Crystal	System	Functional	Remark	Result
B atom in an interstitial site at the Σ5 (310) symmetric tilt grain boundary with tilt axis [001] in L12 Al3Sc	most stable site, solute coverage of 1 atom per 1.06 nm²	r2SCAN	-	shortest B-Al distance from the solute 2.10 Å; shortest B-Sc distance from the solute 2.27 Å; boron solute atomic volume from Voronoi analysis 10.9 Å3
interstitial B solute at the symmetric tilt grain boundary of θ-CuAl2 with boundary plane (101) and tilt axis [010]	most stable site, solute coverage of 1 atom per 0.92 nm²	r2SCAN	a lower structure of the clean boundary exists	shortest B-Al distance from the solute 2.14 Å; shortest B-Cu distance from the solute 2.22 Å; net atomic charge of the B solute (Bader) -2.59 e; boron solute atomic volume from Voronoi analysis 10.6 Å3